Simulation summary

| formula | symmetry | functional | remark | result |
|---|---|---|---|---|
| MgNiIn | I4mm, No. 107 | SevenNet-l3i5 (machine-learned potential) | - | elastic stiffness c44 42.91 GPa; νH 0.367; polycrystalline P-wave velocity 3.935 km/s; polycrystalline shear wave velocity 1.806 km/s; Debye temperature from elastic constants 236.7 K |
| HfSiO4 | I41/amd, No. 141 | DFT-PBEsol | - | elastic stiffness c44 112.2 GPa; maximum zone-centre vibrational frequency of the computational cell 1017 cm^-1; νH 0.296; polycrystalline P-wave velocity 7.394 km/s; polycrystalline shear wave velocity 3.982 km/s; Debye temperature from elastic constants 600.7 K |
| KNaTiWN4 | I-4, No. 82 | MACE-MPA-0 (machine-learned potential) | - | elastic stiffness c44 23.02 GPa; maximum zone-centre vibrational frequency of the computational cell 970.0 cm^-1; energy relative to the composition-weighted average of K2TiWN4 and Na2TiWN4 in their I-4 forms 21.62 meV per atom; νH 0.275; polycrystalline P-wave velocity 4.044 km/s; polycrystalline shear wave velocity 2.254 km/s |
| K2HgSe | Fm-3m | DFT-PBEsol | - | elastic stiffness c44 14.13 GPa; νH 0.255; polycrystalline P-wave velocity 2.710 km/s; polycrystalline shear wave velocity 1.554 km/s; Debye temperature from elastic constants 165.0 K |
| In2Al4P3Bi3 | P3m1, No. 156 | MACE-MPA-0 (machine-learned potential) | doubtful: it relaxed to a cell whose proportions differ from the given one's by over 8% | elastic stiffness c44 11.65 GPa; νH 0.383; polycrystalline P-wave velocity 3.714 km/s; polycrystalline shear wave velocity 1.617 km/s; Debye temperature from elastic constants 179.0 K |
| Ta4C | I41/amd, No. 141 | PET-OMAD-S (machine-learned potential) | - | elastic stiffness c44 96.56 GPa; νH 0.315; polycrystalline P-wave velocity 4.832 km/s; polycrystalline shear wave velocity 2.511 km/s; Debye temperature from elastic constants 336.8 K |
| Sr3PdAl3Ge2 | P-62m, No. 189 | MACE-MPA-0 (machine-learned potential) | - | elastic stiffness c44 42.98 GPa; νH 0.273; polycrystalline P-wave velocity 4.256 km/s; polycrystalline shear wave velocity 2.379 km/s; Debye temperature from elastic constants 274.7 K |
| Te4AsP3Cl4 | P3m1, No. 156 | rVV10 | doubtful: it relaxed to a cell whose proportions differ from the given one's by over 8% | elastic stiffness c44 20.24 GPa; maximum zone-centre vibrational frequency of the computational cell 309.9 cm^-1; energy relative to the composition-weighted average of TeAsCl and TePCl in their P3m1 forms -1.704 meV per atom; νH 0.255 |
| RbNaCdS2 | I-4m2, No. 119 | SevenNet-0+D3(BJ) (machine-learned potential) | - | elastic stiffness c44 4.87 GPa; νH 0.335 |
| Mg4ZnS3Se2 | R3m, No. 160 | PET-OMAD-S (machine-learned potential) | - | elastic stiffness c44 13.87 GPa; νH 0.356; polycrystalline P-wave velocity 5.107 km/s; polycrystalline shear wave velocity 2.417 km/s; Debye temperature from elastic constants 283.9 K |
| TiIrRuGe | I-4m2 | PET-OMat-S (machine-learned potential) | - | elastic stiffness c44 76.07 GPa; νH 0.340; polycrystalline P-wave velocity 5.240 km/s; polycrystalline shear wave velocity 2.583 km/s; Debye temperature from elastic constants 354.6 K |
| Ga4C3 | R-3m, No. 166 | MACE-MPA-0 (machine-learned potential) | - | elastic stiffness c44 56.71 GPa; νH 0.313; polycrystalline P-wave velocity 6.149 km/s; polycrystalline shear wave velocity 3.210 km/s; Debye temperature from elastic constants 461.6 K |